| Formula | Symmetry | Case | Theory | Remark | Result | observed |
|---|---|---|---|---|---|---|
| triclinic Cu2Ru2O5 | No. 2 | - | r2SCAN meta-GGA | - | largest atomic moment 0.83 μB; magnetisation 0.00 T; size of the spin polarisation at Fermi level 6 % | - |
| monoclinic AgZnInSe3 | No. 8 | - | r²SCAN+rVV10 | - | net magnetic moment 0.00 μB per atom | - |
| La7V8O24 | P1 | - | r2SCAN meta-GGA | the magnetic order is undecided | net magnetic moment 0.08 μB per atom | - |
| monoclinic TiGeMoO6 | No. 12 | - | r²SCAN+U | - | net magnetic moment 0.00 μB per atom | - |
| orthorhombic Nb2V4InSn | No. 59 | (001) facet | r2SCAN meta-GGA | - | surface energy 1.50 J/m² | - |
| hexagonal Cu3MnScHfO6 | No. 182 | - | r²SCAN+U | - | volume 13.0 Å³ per atom | - |
| AlSbO3S | C2 | - | r²SCAN+rVV10 | - | formation energy -1.99 eV per atom | - |
| tetragonal Sr3GaO2 | No. 107 | - | r2SCAN meta-GGA | - | calculated band gap 0.00 eV | - |
| orthorhombic Cu2ZnSnO4 | No. 63 | - | r²SCAN+rVV10 | - | density 6.44 g/cm³; cohesive energy 4.37 eV/atom; states at Fermi level 0.027 per eV per atom | - |
| orthorhombic CrWN2 | No. 38 | - | r2SCAN meta-GGA | - | shear modulus 125.7 GPa; Young's modulus 327 GPa | - |
| orthorhombic Mn2Co5Be | No. 38 | - | r2SCAN meta-GGA | - | density 7.83 g/cm³; energy above competing phases 72 meV/atom; cohesive energy 4.32 eV/atom; states at Fermi level 0.71 per eV per atom | - |
| orthorhombic K3NaCd2Bi2O | No. 71 | - | r2SCAN meta-GGA | - | volume 28.5 Å³ per atom | - |
| orthorhombic Cs2LaF5 | No. 62 | - | PBE0 | - | calculated least direct gap 9.21 eV; density 4.65 g/cm³; energy above competing phases -15 meV/atom | - |
| Pd8Te | I4/mmm | - | r2SCAN meta-GGA | - | density 11.60 g/cm³; energy above competing phases 12 meV/atom; cohesive energy 4.02 eV/atom; states at Fermi level 0.99 per eV per atom | - |
| CsRb4GeO3(NH)(NH2) | P-1 | - | B3LYP | - | net magnetic moment 0.00 μB per atom | - |
| MoGaB | Cmcm | - | r2SCAN meta-GGA | - | volume 11.6 Å³ per atom | - |
| monoclinic HfNbSi2 | No. 11 | - | r2SCAN meta-GGA | - | net magnetic moment 0.00 μB per atom | - |
| rhombohedral Mg3Be4ON4 | No. 166 | - | AFQMC on the volume (with the RPA's size correction) | - | volume by AFQMC 7.92 Å³ per atom; correction by AFQMC to the volume 0.8 %; bulk modulus by AFQMC 192 GPa | - |
| monoclinic Zn3AlAs3 | No. 12 | - | r²SCAN+rVV10 | - | net magnetic moment 0.00 μB per atom | - |
| tetragonal Bi2ZnO6 | No. 136 | - | HSE06 hybrid DFT | - | calculated least direct gap 0.60 eV | band gap 1.53 eV (trirutile) |
| monoclinic La2NiO5 | No. 12 | - | r²SCAN+U | - | density 6.05 g/cm³; energy above competing phases 124 meV/atom | - |
| CaCl2F8 | I422 | - | HSE06 hybrid DFT | - | calculated band gap 5.30 eV | - |
| rhombohedral La3CuO5 | No. 160 | - | r2SCAN meta-GGA | - | density 5.95 g/cm³; energy above competing phases 47 meV/atom; cohesive energy 6.44 eV/atom | - |
| monoclinic ScAs3Se6 | No. 6 | - | r²SCAN+rVV10 | - | density 4.98 g/cm³; energy above competing phases 17 meV/atom; cohesive energy 3.54 eV/atom | - |
| orthorhombic SnTa2O7 | No. 52 | no spin | r²SCAN+rVV10 | - | density 8.30 g/cm³; cohesive energy 6.71 eV/atom | - |
| triclinic ZrWMoO7 | No. 2 | - | r2SCAN meta-GGA | - | volume 11.9 Å³ per atom | - |
| rhombohedral Ta2Co3Ni | No. 166 | (01-15) facet | r2SCAN meta-GGA | - | work function 4.60 eV | - |
| Mg2Al2C2S | R-3m | - | r²SCAN+rVV10 | - | volume 12.9 Å³ per atom | - |
| monoclinic Sc2I2Br | No. 12 | - | r²SCAN+D4 | the crystal is unstable | energy to give off solid I 1.93 eV per I atom | - |
| tetragonal MgZnS2 | No. 122 | - | r²SCAN+rVV10 | - | net magnetic moment 0.00 μB per atom | - |
| Li4O | Pmmn | - | r2SCAN meta-GGA | - | calculated band gap 0.00 eV | - |
| orthorhombic Gd2Si2O7 | No. 62 | - | r2SCAN meta-GGA | - | density 5.51 g/cm³; energy above competing phases -22 meV/atom; cohesive energy 6.83 eV/atom | Gd2Si2O7 (phase not stated): density 5.34 g/cm³ |